Computed values

With r2SCAN, we obtain for Nb2CAs MAX phase (P63/mmc) a critical temperature T_c (Coulomb pseudopotential μ* = 0.10) of 2.0 K and a critical temperature T_c (Coulomb pseudopotential μ* = 0.16) of 0.43 K.

Calculations on K2ZnSiSe4 (Fddd) (at 300 K) with r2SCAN+rVV10 yield a median speed of the phonons responsible for heat conduction along the easiest heat-flow direction of 1.5 km s⁻¹ and a τ_median of heat carriers along the axis of largest κ of 1.9 ps.

With r2SCAN, we obtain for the calcium copper nitride CaCuN (P42/mmc) (at a temperature of 600 K) a third- to second-order force ratio F_3/F_2 in percent at classical thermal displacements of 25, a four-phonon scattering as a percentage of all scattering of heat-carrying phonons of 30 and a coherences' conductivity κ_C as a percentage of total lattice thermal conductivity of 8.

Calculations on ZnGa3ON3 (P1) with r2SCAN + SOC yield an undoped electrical conductivity over relaxation time at 900 K of 0.00025 ×10¹⁸ per Ω m s.